Simulation summary

Formula & Case & Theory & Remark & ¹⁷O C_Q [MHz] \\
\hline
amorphous InGaZnO4 (cooled at 3 K/ps) & O atom (bonded to 4 In at 2.09 to 2.39 Å), defect-free, quenched sample 3 & LAK on r2SCAN geometries & such values missed their lab check; a learned potential made the glass & 2.21 \\